- zinc telluride (ZnTe) in F-43m, phosphorus substituting for tellurium (PTe), most stable configuration of each charge state: DD-r²SCAN (remark: not checked against measurements) isotropic elastic dipole in charge state -1 with the Fermi level at the VBM (positive for lattice expansion) -6.7 eV
- zinc-blende indium(III) phosphide in F-43m, hafnium interstitial defect (Hf_i), lowest-energy structure on the migration pathway: r2SCAN meta-GGA (remark: this method missed its lab check) isotropic elastic dipole in charge state +4 with the Fermi level at the VBM (positive for lattice expansion) 16.2 eV
- zinc-blende gallium(III) arsenide in F-43m, yttrium substituting for gallium (YGa), most stable configuration of each charge state: DD-r²SCAN triply degenerate eigenvalue of the elastic dipole tensor (q = 0, > 0 for dilatation of the crystal) 9.9 eV
- germanium-I, substitutional iron impurity (FeGe), most stable configuration of each charge state: r2SCAN meta-GGA (remark: the spin is unsure) isotropic elastic dipole in charge state -1 with the Fermi level at the VBM (positive for lattice expansion) 0.4 eV